DFT results

compound & system & method & remark & potential energy referenced to the undisturbed surface and a distant projectile [eV] \\
\hline
Si(100)-(2×1), with one H on each dimer atom & one impact of a neutral 25 eV Kr atom, incident along the normal, aimed at a point 0.1 Å from the highest Si atom, on a line that passes 0.58 Å from H 1.4 Å above the top and 0.10 Å from Si at the top, slab at 0 K, at the moment of the greatest force on the projectile & RPBE on r2SCAN geometries & not checked against measurements; one trajectory, not a mean & 9.17 \\
free-standing SLG & one impact of a neutral 15 eV Ar atom, incident along the normal, aimed at a point 0.1 Å from the highest C atom, on a line that passes 0.10 Å from C at the top and 1.36 Å from C at the top, slab at 0 K, at the moment of the greatest force on the projectile & r²SCAN & not checked against measurements; one trajectory, not a mean & 8.46 \\
clean (-111) surface of monoclinic HfO2 & one impact of a neutral 50 eV Ar atom, incident at 75° from the normal, on a line that passes 1.67 Å from Hf 0.9 Å below the top and 1.94 Å from O 0.4 Å below the top, slab at 0 K, at the moment of the greatest force on the projectile & HSE06 on r2SCAN geometries & not checked against measurements; one trajectory, not a mean & 5.90 \\